Calculated properties

A carbon-for-nitrogen substitution in YSc₅N₆ (C2/m, monoclinic) (on the 4i (0.26, 0, 0.74) site) was studied in HSE06, where its transition level above valence band (0/-1) equals 0.39 eV and its transition level below conduction band (0/-1) equals 0.56 eV.

Sr₂NiRh (Amm2, orthorhombic) was studied in r2SCAN with spin–orbit coupling, where its magnetic anisotropy constant equals 0.18 MJ/m³ and its magnetic anisotropy energy equals 0.061 meV per magnetic atom.

Within r2SCAN with spin–orbit coupling, Cs₂CeFe₂O₆ (R-3m, rhombohedral) is found to have an orbital moments (spins along [0.13 0.26 1], Ce) of -0.015 μB, an orbital moments (spins along [0.13 0.26 1], Fe) of 0.018 μB and an orbital moments (spins along [0.50 1 −0.02], Fe) of 0.014 μB.

Within r2SCAN+rVV10 with HSE06 band edges, monoclinic BiSe₂(100)/cubic BAs(110) is found to have a valence offset (film less substrate) of 0.04 eV and a conduction offset (film less substrate) of -1.01 eV.

Within r2SCAN, Mg₂IrSn₂ (C2/m, monoclinic) is found to have a field gradient Vzz (Ir) of -11.9 ×10²¹ V/m², a field gradient's asymmetry (Ir) of 0.59, a quadrupole coupling size (Ir) of 234 MHz and a highest NQR line (Ir) of 124 MHz.

LaScPt₂Al (I-4m2, tetragonal) was studied in r2SCAN, where its field gradient Vzz (Pt) equals 33.7 ×10²¹ V/m² and its field gradient's asymmetry (Pt) equals 0.63.

Within r2SCAN with HSE06 band edges, W on Ta's site in ZnTa2O6 (Pbcn) (site 4c at 0 0.44 0.25, in the growth that favours it most) is found to have a formation energy with Fermi level at valence band top (charge +1) of -3.28 eV, a formation energy with Fermi level at valence band top (charge 0) of 0.48 eV and a formation energy with Fermi level at valence band top (charge -1) of 5.09 eV.

Ge₂Sb₂Se₅ (P-3m1, trigonal) was studied in HSE06 with spin–orbit coupling, where its undoped Seebeck coefficient (900 K) equals 42 μV/K.

SrCaZnAsP (Cmc2₁, orthorhombic) was studied in HSE06 with spin–orbit coupling, where its undoped conductivity over relaxation time (600 K) equals 5.2e-06 ×10¹⁸ per Ω m s.

Within r2SCAN, the 193Ir Mössbauer spectrum of Eu3Ir2H12 (P-3m1) is found to have a quadrupole splitting (Ir) of 0.05 mm/s, a field gradient Vzz (Ir) of 0.34 ×10²¹ V/m² and a field gradient's asymmetry (Ir) of 0.00.

FeCo3 (I4/mmm) was studied in r2SCAN with spin–orbit coupling, where its orbital moments (spins along c, Fe) equals 0.056 μB and its orbital moments (spins along a, Fe) equals 0.055 μB.

Pt(NO₃)₂ (P2₁/c, monoclinic) (temp. 300 K) was studied in r2SCAN+rVV10, where its median speed (heat carriers along the worst direction) equals 1.0 km/s and its median lifetime (heat carriers along the worst direction) equals 13 ps.